First-principles data

## Ba₂IrCuO₆ (Fm-3m, no. 225), Co atom occupying a Cu lattice site (CoCu), substituted fraction x = 1/4
r2SCAN meta-GGA results
remark: doubtful
net spin moment of the cell: 18 μB
largest spin moment on one atom: 2.846 μB

## VW₃Se₈ (Pmm2, no. 25), neutral vacant W site (Va(W)) (site 3 of 3), cell size N_atoms = 24
rev-vdW-DF2 results
remark: doubtful
net spin moment of the cell: 0.081 μB

## MgZn₃S₄ (Pmm2, no. 25), In atom occupying a Mg lattice site (InMg), substituted fraction x = 1/4
GGA-PBEsol results
net spin moment of the cell: 0.923 μB
largest spin moment on one atom: 0.227 μB

## Sc₄In₂AlN₇ (Cm, no. 8), neutral vacant In site (VIn) (site 2 of 2), cell size N_atoms = 42
GGA-PBEsol results
remark: doubtful
net spin moment of the cell: 0.412 μB
largest spin moment on one atom: 0.091 μB

## Rb₂NaP (P6₃/mmc, no. 194), neutral vacant Na site (VNa), cell size N_atoms = 32
r2SCAN+D4 results
net spin moment of the cell: 1 μB
largest spin moment on one atom: 0.257 μB

## B1 BaO, Si atom occupying an O lattice site (SiO), substituted fraction x = 1/27
BEEF-vdW results
net spin moment of the cell: 1.998 μB
largest spin moment on one atom: 0.456 μB

## CaMgTi₂O₆ (R3, no. 146), Cu atom occupying a Mg lattice site (CuMg), substituted fraction x = 1/4
DFT-LDA results
net spin moment of the cell: 1 μB
largest spin moment on one atom: 0.585 μB

## Ba₂OsHO₆ (Cm, no. 8), La atom occupying a Ba lattice site (LaBa), substituted fraction x = 1/10
GGA-PBEsol results
remark: not the ground state
net spin moment of the cell: 5.905 μB
largest spin moment on one atom: 0.538 μB

## ringwoodite (Mg₂SiO₄), H atom occupying an O lattice site (HO), substituted fraction x = 1/32
r2SCAN meta-GGA results
net spin moment of the cell: 1 μB
largest spin moment on one atom: 0.046 μB

## delafossite CuAlO₂ (R-3m, no. 166), Ti atom occupying a Cu lattice site (TiCu), substituted fraction x = 1/13
r2SCAN meta-GGA results
net spin moment of the cell: 3 μB
largest spin moment on one atom: 1.218 μB

## Ta₂O₅ (Pmmn, no. 59), Si atom occupying an O lattice site (SiO) (site 1 of 3), 10% Si-doped
r2SCAN+rVV10 results
remark: doubtful: the moment doesn't fit the electron count, so bands are partly filled on this k-mesh
net spin moment of the cell: 0.857 μB
largest spin moment on one atom: 0.200 μB

## Mn2Rh9Cu (P4/mmm), neutral Mn-on-Cu antisite, 48-atom cell
GGA-PBEsol results
remark: doubtful
net spin moment of the cell: 17.57 μB

## MgVGaO₄ (Imma, no. 74), Ni atom occupying a vanadium lattice site (Ni(V)), substituted fraction x = 1/4
HSE06 hybrid DFT results
net spin moment of the cell: 7 μB
largest spin moment on one atom: 1.849 μB

## Ca₅Ge₃O₁₁ (P-1, no. 2), P atom occupying an O lattice site (PO) (site 4 of 11), substituted fraction x = 1/22
GGA-PBEsol results
net spin moment of the cell: 1 μB
largest spin moment on one atom: 0.387 μB

## chalcopyrite GaAlAs2 (I-42d), neutral Ga-on-As antisite, 40-atom cell
WC results
remark: doubtful: the moment doesn't fit the electron count, so bands are partly filled on this k-mesh
net spin moment of the cell: 0.763 μB
largest spin moment on one atom: 0.079 μB

## double perovskite Sr₂AlTaO₆ (Fm-3m, no. 225), Mn atom occupying a Ta lattice site (MnTa), substituted fraction x = 1/4
PBEsol+SOC results
remark: doubtful: the moment doesn't fit the electron count, so bands are partly filled on this k-mesh
net spin moment of the cell: 2.664 μB
largest spin moment on one atom: 2.369 μB
largest orbital moment on one atom, in size: 0.087 μB